Computed values

## W(NtBu)2(NMe2)2 adsorbed on hydroxylated β-Ga2O3(010), with 5.8 terminal OH and 5.8 bridging OH per nm², adsorbed without dissociation, 0.49/nm²
r2SCAN+rVV10 results
remark: at best metastable, as a reacted form is lower in r2SCAN+rVV10
shortest interfacial W-O bond, adsorbate W to substrate O: 2.15 Å
shortest interfacial N-Ga bond, adsorbate N to substrate Ga: 2.15 Å
closest H···N hydrogen-bonding contact, surface O-H as donor: 1.94 Å
largest Δd(W-N) on adsorption: 0.259 Å
largest Δd(C-N) on adsorption: 0.026 Å